DFT results

Compound  Case  Method  Remark  Result
the gas-phase silylation MoF5 + Si2H6 → Mo(SiH3)F4 + SiH3F  -  r2SCAN-D4//ωB97X-D3(BJ)  not checked against measurements; part of the path wasn't followed, so the barrier may be higher  transition-state enthalpy at 298 K (relative to the separated reactants, doublet path) 22.4 kJ/mol
amorphous Al2O3  reaction Al-O + HF → Al-F + H-O of one molecule with one Al-O bond, at one 1.79 Å bond picked as typical, with the attacked Al bonded to 4 O, and the leaving O to 3 Al at angles of 125° and 134° to the bond  r2SCAN+rVV10  this method missed its lab check on reaction energies; a learned potential made the glass; other bonds change too; the search is unsure in glasses with a metal; the molecule falls apart with no barrier; the attacked bond doesn't fully break  reaction Gibbs energy at 25 °C and 1 bar partial pressure of each gas -0.47 eV; reaction Gibbs energy at 400 °C and 1 bar partial pressure of each gas 0.14 eV; reaction Gibbs energy at 900 °C and 1 bar partial pressure of each gas 0.93 eV
amorphous In-Ga oxide (In:Ga = 3:1)  O atom (bonded to 3 In and 1 Ga; 3.02 Å from the defect) at an O vacancy (charge 0; the missing O was bonded to 3 In and 1 Ga; nearest metals In at 1.9 Å, In at 2.2 Å, In at 2.5 Å, Ga at 3.1 Å and Ga at 3.5 Å)  r²SCAN  not checked against measurements; a learned potential made the glass; it may ionize in a larger cell; includes a lasting rearrangement of the glass; with the core hole its sign may differ  initial-state O 1s core-level binding energy shift relative to the O average in the defect-free film 0.41 eV; initial-state O 1s core-level shift (CLS) from the same atom's binding energy in the pristine structure 0.10 eV
[Ni(C$_5$H$_7$NO$_4$)(H$_2$O)$_3$](aq)  octahedral, triplet, ligand bound by 1 amine N and 2 carboxyl O; ligand, in any protonation state: L-glutamate  ωB97M-V/SMD//B3LYP-D4 with 12 explicit outer waters  -  net IAO charge on the outer-sphere waters -0.15 e